HSEsol predicts that a sheet of GeBi2Te4 (+1% biaxial strain in its plane) (remark: doubtful) has an electron affinity of 5.01 eV. PW91+SOC predicts that an ultrathin sheet of Zn2PCl (remark: doubtful) has an electron affinity of 4.10 eV. PBE0@PBE predicts that an ultrathin sheet of ordered W0.5Mo0.5Se2 (using the WMoS4 cell parameters) has an electron affinity of 3.07 eV. revPBE predicts that an ultrathin sheet of SbAsN2 has an electron affinity of 2.87 eV. GGA-PBE predicts that an ultrathin sheet of WSSe (remark: doubtful) has an electron affinity of 4.06 eV. GGA-PBE gives an ultrathin sheet of ordered GeS0.5Se1.5 (using the Hf2SSe3 cell parameters) an electron affinity of 5.94 eV. GGA-PBE gives an ultrathin sheet of GeSb2Te4 (remark: doubtful) an electron affinity of 4.08 eV. GGA-PBE gives an ultrathin sheet of WTe2 (+1.5% uniaxial strain along the shortest lattice vector) an electron affinity of 3.71 eV. DFT-LDA predicts that an ultrathin sheet of BiScSb2Te6 (under an in-plane biaxial strain of +1.5%) (remark: doubtful) has an electron affinity of 4.38 eV. DFT-LDA predicts that an ultrathin sheet of GeSe (+1.5% uniaxial strain along the shortest lattice vector) has an electron affinity of 3.64 eV. PW91 predicts that an ultrathin sheet of MoTiWS6 (uniaxial strain of +1% in the sheet plane, transverse to the shortest primitive vector, no Poisson relaxation) has an electron affinity of 5.93 eV. r²SCAN predicts that a sheet of SnSb2Te4 (+3% biaxial strain in its plane) has an electron affinity of 4.67 eV. PW91 predicts that a sheet of Ge2BiSb3Te8 (remark: doubtful) has an electron affinity of 4.30 eV. HSE06+D3(BJ)-ATM gives an ultrathin sheet of InS (+1.6% in-plane uniaxial strain perpendicular to the shortest lattice vector) an electron affinity of 4.21 eV. GGA-PBEsol gives an ultrathin sheet of MoS2 an electron affinity of 4.18 eV. HSE gives a sheet of Sb2Se2Te (+3% biaxial strain in its plane) (remark: doubtful) an electron affinity of 5.28 eV. GGA-PBEsol predicts that an ultrathin sheet of SnI2 (using the PbI2 cell parameters) has an electron affinity of 4.04 eV. GGA-PBE gives a sheet of SnPt3S2Se6 (+1.6% uniaxial strain along a shortest lattice vector, other dimensions held) an electron affinity of 4.56 eV. HSE06@PBE predicts that a sheet of Ga2SeS (remark: doubtful) has an electron affinity of 3.78 eV. HSE gives an ultrathin sheet of Sn2TiS3Se3 (remark: doubtful) an electron affinity of 5.75 eV. WC predicts that a sheet of ZrS2 (-0.75% uniaxial strain along a shortest lattice vector) has an electron affinity of 5.37 eV. DFT-LDA predicts that an ultrathin sheet of ordered MoS0.5Se1.5 (+1.6% uniaxial strain along the shortest lattice vector) (remark: doubtful) has an electron affinity of 3.80 eV. HSEsol gives a sheet of BiScSeTe2 (+4.8% uniaxial strain along a shortest lattice vector) an electron affinity of 4.67 eV. WC gives a sheet of CdBi2Te4 (on the lattice of MnBi2Te4) an electron affinity of 4.43 eV.